Calculated properties

We ran r2SCAN+rVV10, harmonic on RuTeSe [P213] (element: Te) and found that its 1D u_rms(Te) at 298 K (r2SCAN+rVV10) is 0.057 Å.

We ran r2SCAN+rVV10, harmonic on CdTe2 [Pa-3] (element: Te) and found that its 1D u_rms(Te) at 298 K (r2SCAN+rVV10) is 0.117 Å.